Calculated properties

VN (Fm-3m, cubic), shear plane (111), shear direction [11-2], remaining stresses zero by r2SCAN (remark: in r2SCAN the structure is unstable, or nearly so, even before it's strained) → distance between the V-N neighbours that the load stretches most (at 0% shear strain) 2.050 Å, distance between the V-N neighbours that the load stretches most (at 1.4% shear strain) 2.055 Å, distance between the V-N neighbours that the load stretches most (at 3.5% shear strain) 2.064 Å, distance between the V-N neighbours that the load stretches most (at 7% shear strain) 2.080 Å, distance between the V-N neighbours that the load stretches most (at 10.5% shear strain) 2.096 Å, distance between the V-N neighbours that the load stretches most (at 14% shear strain) 2.112 Å